Calculated properties

According to r2SCAN with HSE06 band edges, Al on Si's site in BaSi6ON8 (Imm2) (site 4d at 0 0.34 0.46, in the growth that favours it most) (remark: further charges may be stable) has a formation energy with Fermi level in mid gap of 0.22 eV.